Simulation summary

Formula & Space group & Functional & Result \\
\hline
ZrVMo & #74 & r2SCAN & interband ε$_2$ at 0.5 eV 85; interband ε$_2$ at 0.75 eV 52; interband ε$_2$ at 1 eV 39; interband ε$_2$ at 1.25 eV 39; interband ε$_2$ at 1.5 eV 43; interband ε$_2$ at 2 eV 38 \\
Y$_6$Zn$_5$In & #71 & r2SCAN & interband ε$_2$ at 3 eV 14; interband ε$_2$ at 5 eV 4.7 \\
SrZrPt$_2$ & #123 & r2SCAN & interband ε$_2$ at 0.5 eV 25; interband ε$_2$ at 0.75 eV 38; interband ε$_2$ at 1 eV 45; interband ε$_2$ at 1.25 eV 19; interband ε$_2$ at 1.5 eV 14; interband ε$_2$ at 2 eV 13 \\
NbMnB4 & P6/mmm & r2SCAN & interband ε$_2$ at 0.5 eV 34; interband ε$_2$ at 0.75 eV 22; interband ε$_2$ at 1 eV 25; interband ε$_2$ at 1.25 eV 22; interband ε$_2$ at 1.5 eV 23; interband ε$_2$ at 2 eV 20 \\
Pt$_5$Cu$_2$Au & #55 & r2SCAN & interband ε$_2$ at 3 eV 9.6; interband ε$_2$ at 5 eV 4.7 \\
NbNiSi & #62 & r2SCAN & interband ε$_2$ at 0.5 eV 59; interband ε$_2$ at 0.75 eV 30; interband ε$_2$ at 1 eV 24; interband ε$_2$ at 1.25 eV 26; interband ε$_2$ at 1.5 eV 26; interband ε$_2$ at 2 eV 22 \\
Cr$_2$O$_3$F & #74 & r2SCAN+U & interband ε$_2$ at 3 eV 1.4; interband ε$_2$ at 5 eV 5.2 \\
YNi$_2$Al$_2$ & #139 & r2SCAN & interband ε$_2$ at 0.5 eV 52; interband ε$_2$ at 0.75 eV 32; interband ε$_2$ at 1 eV 28; interband ε$_2$ at 1.25 eV 21; interband ε$_2$ at 1.5 eV 14; interband ε$_2$ at 2 eV 10 \\
Pd$_5$Ga$_2$Sn & #140 & r2SCAN & interband ε$_2$ at 3 eV 8.5; interband ε$_2$ at 5 eV 7.3 \\
Nb$_2$CTeSe & #156 & r2SCAN+rVV10 & interband ε$_2$ at 3 eV 17; interband ε$_2$ at 5 eV 9.8 \\
Sr2ScS3 & P-3m1 & r2SCAN & interband ε$_2$ at 0.5 eV 0.05; interband ε$_2$ at 0.75 eV 0.43; interband ε$_2$ at 1 eV 11; interband ε$_2$ at 1.25 eV 9.3; interband ε$_2$ at 1.5 eV 3.6; interband ε$_2$ at 2 eV 0.80 \\
Hf6IrSn & R-3 & r2SCAN & interband ε$_2$ at 0.5 eV 79; interband ε$_2$ at 0.75 eV 56; interband ε$_2$ at 1 eV 37; interband ε$_2$ at 1.25 eV 30; interband ε$_2$ at 1.5 eV 28; interband ε$_2$ at 2 eV 24 \\